First-principles data

Within HSE12, a neutral Hf vacancy defect (site 2 of 2) in Hf3Zr4N7 in C2/m (42-atom host supercell) is found to have an electronic density of states near the Fermi level (within about 0.4 eV) of 0.230 states/eV per atom.